Calculated properties

| compound | space group | system | functional | remark | result |
|---|---|---|---|---|---|
| gallium(III) nitride | - | Zn–Cd complex (ZnGa–CdGa), net magnetization 1 μB (q = -1), 0 μB (q = -2), metastable geometry for q = -2 | DFT-r2SCAN | the pair isn't bound at some charges; from an extrapolated curve; such barriers missed their lab check, and real ones can be far lower | classical capture barrier from the configuration-coordinate curves (hole capture at charge -2) 0.47 eV |
| bixbyite indium(III) oxide | - | Se on the O site (SeO), μ$_{tot}$(q = +2) = 0 μB, μ$_{tot}$(q = +1) = 1 μB | HISS | one charge is never the lowest (negative U); the host also self-traps holes; such barriers missed their lab check, and real ones can be far lower | classical capture barrier from the configuration-coordinate curves (hole capture at charge +1) 0.04 eV |
| hexagonal lanthana | P$\bar{3}$m1 | Sb on the La site (SbLa), μ$_{tot}$(q = 0) = 0 μB, μ$_{tot}$(q = -1) = 1 μB | HISS | one charge is never the lowest (negative U); from an extrapolated curve; such barriers missed their lab check, and real ones can be far lower | classical capture barrier from the configuration-coordinate curves (electron capture at charge 0) 0.30 eV; Marcus capture barrier (electron capture at charge 0) 0.24 eV |
| monoclinic hafnia | P2$_1$/c | vacancy–W complex (VHf–WHf), μ$_{tot}$(q = 0) = 0 μB, μ$_{tot}$(q = -1) = 1 μB | DFT-r2SCAN | one charge is never the lowest (negative U); the carrier changes its orbital on the way; one vibration describes it poorly; the host also self-traps holes; from an extrapolated curve; such barriers missed their lab check, and real ones can be far lower | classical capture barrier from the configuration-coordinate curves (hole capture at charge -1) 0.68 eV; Marcus capture barrier (hole capture at charge -1) 0.46 eV |
| aluminum nitride | - | vacancy–Ga complex (VN–GaAl), net magnetization 1 μB (q = 0), 0 μB (q = -1), metastable geometry for q = 0 | DFT-r2SCAN | a lower electronic state was found; such barriers missed their lab check, and real ones can be far lower | classical capture barrier from the configuration-coordinate curves (electron capture at charge 0) 0.02 eV; Marcus capture barrier (electron capture at charge 0) 0.01 eV |
| anatase TiO2 | I41/amd | vacancy of Ti, net spin 2 μB at charge 0 and 1 μB at charge -1, in a metastable form at charge -1 | DD-r²SCAN | one charge is never the lowest (negative U); from an extrapolated curve; such barriers missed their lab check, and real ones can be far lower | classical capture barrier from the configuration-coordinate curves (electron capture at charge 0) 0.01 eV; Marcus capture barrier (electron capture at charge 0) 0.00 eV |
| IGZO | P2/m | vacancy–Zn complex (VGa–ZnGa), no cation disorder, net spin moment 0 μB in charge state -2 and 1 μB in charge state -3, charge state -2 being a metastable configuration | DFT-HSE06 | one charge is never the lowest (negative U); may be a broken-symmetry spin state; the pair isn't bound at some charges; the carrier's state changes on the way, so the curve is extrapolated; the carrier changes its orbital on the way; from an extrapolated curve; such barriers missed their lab check, and real ones can be far lower | classical capture barrier from the configuration-coordinate curves (electron capture at charge -2) 0.02 eV |
| θ-aluminum oxide | - | Al vacancy (VAl), Al site in a shell of 4 O, mean radius 1.77 Å, charge states -2 and -3 with net moments of 1 μB and 0 μB respectively | DFT-r2SCAN | an unsure charge correction; from an extrapolated curve; such barriers missed their lab check, and real ones can be far lower | classical capture barrier from the configuration-coordinate curves (hole capture at charge -3) 0.20 eV |